| compound | symmetry | system | functional | surface energy γ [J m-2] |
|---|---|---|---|---|
| orthorhombic SnPdSe | Pca21, #29 | (010) slab | r2SCAN+rVV10 | 0.7 |